Calculated properties

orthorhombic tungsten phosphide, cadmium substitutional on tungsten (Cd(W)), on 1 of 16 sublattice sites / DFT-r2SCAN / ΔE_sub 2.4 eV
Ni3Fe5B4 (Amm2) / optPBE-vdW (remark: doubtful: it includes the strain energy of another functional's geometry) / formation energy -0.2 eV/atom